{"formula": "gas-phase ligand metathesis Ir(acac)(CO)2 + SiH2Cl2 → IrCl(CO)2 + SiH2ClOC(CH3)(CHC(CH3)(O))", "case": "acac: acetylacetonate", "xc": "PW6B95-D3(BJ)//ωB97X-D3(BJ)", "remark": "not checked against measurements", "enthalpy change at 298 K from the separated reactants to the singlet activated complex of step 2 of 2 [kJ mol⁻¹]": 82.9}